Simulation summary

ordered AlP₀.₂₅As₀.₇₅ (Pmm2), +1% (001) biaxial strain | PBEsol | longest As bond length in the first coordination shell 2.474 Å | lattice strain perpendicular to the (001) planes -1.037 %
GaAl₅As₄Sb₂ (P1), -1% (100) biaxial strain | PBE | longest As bond length in the first coordination shell 2.506 Å | lattice strain perpendicular to the (100) planes 0.602 %
As₂O₅ (Fdd2), -2.4% (100) biaxial strain | PBEsol | longest As bond length in the first coordination shell 1.777 Å | lattice strain perpendicular to the (100) planes 1.972 %
modderite (CoAs) | PBE | longest As bond length in the first coordination shell 2.506 Å
westerveldite (FeAs), -0.8% (001) biaxial strain | PBEsol | longest As bond length in the first coordination shell 2.462 Å | lattice strain perpendicular to the (001) planes 0.659 %
AlInAsSb (Pmm2) | PBE | longest As bond length in the first coordination shell 2.687 Å
ordered NbAs₀.₅P₀.₅ (Imm2), +1% (001) biaxial strain | PBE | longest As bond length in the first coordination shell 2.635 Å | lattice strain perpendicular to the (001) planes -0.923 %
marcasite-type RuAs2 (Pnnm) | PBEsol | longest As bond length in the first coordination shell 2.494 Å
Al₄SbPAs₂ (Pm), [001] axis strained uniaxially by -0.75% | PBEsol | longest As bond length in the first coordination shell 2.499 Å
ordered GaAs₀.₆₂₅Sb₀.₃₇₅ (Cm), [001] axis strained uniaxially by +1.5% | PBE | longest As bond length in the first coordination shell 2.574 Å | mean ε_trans -0.321 %
VCr₂As₂I₂ (C2/m), [001] axis strained uniaxially by +2.4% | PBEsol | longest As bond length in the first coordination shell 2.497 Å | mean ε_trans -0.459 %
NaKGeAs₂ (Ima2) | PBE | longest As bond length in the first coordination shell 2.493 Å
ordered MnP₀.₅As₀.₅ (Pmn2₁), -3% (001) biaxial strain | PBEsol | longest As bond length in the first coordination shell 2.647 Å | lattice strain perpendicular to the (001) planes 2.411 %
ordered CoP₀.₅As₀.₅ (Pmc2₁), -1.2% (001) biaxial strain | PBEsol | longest As bond length in the first coordination shell 2.378 Å | lattice strain perpendicular to the (001) planes 1.062 %
Se3As2S11 (P-1), -0.8% uniaxial strain along [001] | PBE+D3(BJ) | longest As bond length in the first coordination shell 2.256 Å | mean ε_trans 0.105 %
Nb₆As₅P (C2), +3% (001) biaxial strain | PBEsol | longest As bond length in the first coordination shell 2.706 Å | lattice strain perpendicular to the (001) planes -1.170 %
Ga2AlAs3 (Imm2) | PBEsol | longest As bond length in the first coordination shell 2.467 Å
ordered GaAs₀.₅Sb₀.₅ (Pmm2) | PBE | longest As bond length in the first coordination shell 2.554 Å
Ni2PAsS2 (P21), -2% biaxial strain in the (001) plane | PBE | longest As bond length in the first coordination shell 2.400 Å | lattice strain perpendicular to the (001) planes 1.405 %
Pd₂As (Cmc2₁) | r2SCAN | longest As bond length in the first coordination shell 2.928 Å
Ta2AsP (Imm2) | PBE | longest As bond length in the first coordination shell 2.623 Å
Nb₂TaAsO₁₀ (Pm), [010] axis strained uniaxially by -2% | r2SCAN | longest As bond length in the first coordination shell 1.942 Å | mean ε_trans 0.589 %
ordered In₀.₈₇₅Al₀.₁₂₅As (Pmm2) | r2SCAN | longest As bond length in the first coordination shell 2.660 Å
In₄N₃As (Amm2), -2% (010) biaxial strain | PBE | longest As bond length in the first coordination shell 2.528 Å | lattice strain perpendicular to the (010) planes 1.775 %
ordered AlP₀.₇₅As₀.₂₅ (Amm2) | LDA | longest As bond length in the first coordination shell 2.420 Å
Pb2AsTaO6 (Amm2), +1% uniaxial strain along [001] | PBEsol | longest As bond length in the first coordination shell 1.794 Å | mean ε_trans -0.121 %
In8N7As (Cm), -1% biaxial strain in the (100) plane | PBE | longest As bond length in the first coordination shell 2.582 Å | lattice strain perpendicular to the (100) planes 0.721 %
Ga₄As₃Bi (Pmm2), at 8 gigapascals | PBEsol | longest As bond length in the first coordination shell 2.402 Å | volumetric change -9.912 %
In3Ga2P3As2 (Imm2), -1.5% biaxial strain in the (010) plane | LDA | longest As bond length in the first coordination shell 2.566 Å | lattice strain perpendicular to the (010) planes 1.069 %
ordered Ga₀.₇₅Al₀.₂₅As (Pm), +1% (001) biaxial strain | PBEsol | longest As bond length in the first coordination shell 2.481 Å | lattice strain perpendicular to the (001) planes -0.428 %
FeAsS (P2₁/c), +1% (100) biaxial strain | PBEsol | longest As bond length in the first coordination shell 2.406 Å | lattice strain perpendicular to the (100) planes -0.321 %
AlGa₅As₆ (Cm), [001] axis strained uniaxially by +1.6% | PBEsol | longest As bond length in the first coordination shell 2.482 Å | mean ε_trans -0.379 %